First-principles data

We ran hybrid DFT (HSE06) on the (100) surface of CuZn2Al [I4/mmm] (3.8 Å film) and found that its computed band gap is 0.00 eV.

When the (001) Ga₃LaZn surface [P2₁/m, no. 11] (5.7 Å slab) is calculated with HISS, the computed band gap is 0.00 eV.

When the (100) surface of Sc2Zn2Sn [P4/mbm] (6.8 Å film) is calculated with hybrid DFT (HSE06), the computed band gap is 0.00 eV.

We ran hybrid DFT (HSE06) on the (100) Al₂Ga₂Yb surface [I4/mmm, no. 139] (8.3 Å slab) and found that its computed band gap is 0.00 eV.

When the (112̄0) Co₂NiPd surface [P6̄m2, no. 187] (3.8 Å slab) is calculated with hybrid DFT (HSE06), the computed band gap is 0.00 eV.

We ran DFT (PBEsol) on CuTa₅ [C2/m, no. 12] and found that its computed band gap is 0.00 eV.

We ran hybrid DFT (HSE06) on the (100) B₂CoIrSr surface [I4̄m2, no. 119] (3.7 Å slab) and found that its computed band gap is 0.00 eV.

We ran HSE12s on CaIrRuSi₂ [I4̄m2, no. 119] and found that its computed band gap is 0.00 eV.

We ran BEEF-vdW on the (112̄0) B₄CaV surface [P6/mmm, no. 191] (4.5 Å slab) and found that its computed band gap is 0.00 eV.

When the (010) O₆SnTa₂ surface [C2/m, no. 12] (7.7 Å slab) is calculated with hybrid DFT (HSE06), the computed band gap is 3.68 eV.

We ran hybrid DFT (HSE06) on the (110) Mg₅Pd₄Sn surface [P4/mmm, no. 123] (6.6 Å slab) and found that its computed band gap is 0.00 eV.

When the (101) surface of MnFe2F8 [I-42m] (8.7 Å film) is calculated with hybrid DFT (HSE06) (remark: not the ground state), the computed band gap is 2.70 eV.